The (101) surface of Ba3In2O4S2 (I4/mmm) (8.4 Å film) was studied in r²SCAN, where its surface energy σ equals 0.78 J m-2.

the Pt₂GeSi₂ (0 1 0) surface (P2₁/m) (film thickness 3.6 Å) was studied in PET-MAD-S 1.6 (machine-learned potential), where its surface energy σ equals 1.05 J m-2.

Within GGA-PBEsol, the Ti₄MoN₄ (1 0 0) surface (I4/m) (film thickness 13.2 Å) is found to have a surface energy σ of 2.51 J m-2.

the KScSe₂ (112̄0) surface (R3̄m) (film thickness 5.9 Å) was studied in r²SCAN, where its surface energy σ equals 0.63 J m-2.